Simulation summary

interstitial O defect in the near-interface region of an amorphous Al₂O₃/bixbyite In₂O₃(001) stack, 0.0 Å into the amorphous Al2O3 from interface 2, bonded to 2 Al + 1 O at charge +2, bonded to 4 In at charge -2
functional: HSE
remark: one site in one model; a metastable level; this method missed its lab check
ε(+1/0) relative to the valence band maximum of bixbyite In₂O₃: 1.06 eV
transition level below conduction band of bixbyite In2O3 (+1/0): 1.54 eV
ε(+1/0) − E_VBM, a-Al₂O₃: 0.59 eV
E_CBM(a-Al₂O₃) − ε(+1/0): 4.85 eV